We ran r2SCAN with HSE06 band edges on a Va_N center in Al2GaN3 (space group Cc) (Wyck. 4a, frac. coords. 0.37 0.41 0.12) and found that its number of unpaired electrons per defect of charge +3 is 0.00, its number of unpaired electrons per defect of charge +2 is 1, its number of unpaired electrons per defect of charge +1 is 0.00, its number of unpaired electrons per defect of charge 0 is 1 and its number of unpaired electrons per defect of charge -1 is 0.00.
We ran DFT (r2SCAN) on the (120) facet of EuNaAsS4 (space group Ama2) (terminated by a half-occupied layer of S, with a half-occupied layer of EuS2, a half-occupied layer of S and As beneath, from the bulk band edges) and found that its E_vac − E_CBM is 4.8 eV.
We ran r2SCAN+rVV10 on AlIn2As3 (space group I-4m2) and found that its hull distance is 13 meV per atom, its atomization energy per atom is 3.47 eV per atom and its crystal density is 5.09 g/cm3.
When the (100) facet of ordered Mg0.5Cd0.5Te (space group P-4m2) (MgTe-terminated, with CdTe beneath and, on the other side, CdTe-terminated, with MgTe beneath) is calculated with r2SCAN+rVV10, the averaged surface energy E_surf is 0.42 J/m^2 and the azimuthally averaged mean surface stress (tensile > 0) is 0.2 N/m.
When a Va_O center in cuspidine-type Ga2Pr4O9 (4e Wyckoff site, (x, y, z) = (0.42, 0.0, 0.11)) is calculated with DD-RSH-CAM (remark: further charges may be stable; 4f levels left out), the trap level E_t − E_v (2+/+) is 4.73 eV, the trap depth E_c − E_t (2+/+) is 1.94 eV, the trap level E_t − E_v (+/0) is 5.61 eV and the trap depth E_c − E_t (+/0) is 1.05 eV.
When the (110) facet of ordered GaSb0.75As0.25 (space group I-42m) (Ga2SbAs-terminated, with Ga beneath, from the bulk band edges) is calculated with hybrid DFT (HSE06), the valence band maximum below the vacuum level is 4.8 eV.
When the (-112) facet of triclinic perovskite NiBiO3 (terminated by 2 O, with 2 O and O beneath) is calculated with r2SCAN+U, the outward displacement of the outermost O atoms relative to the slab centre is -0.26 Å.
We ran DFT (r2SCAN) on the (010) facet of FeSiB (space group C2/m) (FeSiB-terminated, with FeSiB beneath) and found that its atom-projected moment m of the Fe atoms closest to the surface is 1.53 μB.